First-principles data

## La<sub>2</sub>AgZn<sub>4</sub>Ge<sub>3</sub> in C222, In<sub>Ge</sub> (4-fold site), 1 in 9
r2SCAN meta-GGA results
lattice constant a: 6.120 Å
lattice constant b: 6.118 Å
lattice constant c: 10.67 Å
mean distance from the doped site to its 4 nearest neighbours: 2.668 Å
change in volume per atom: 1.151 %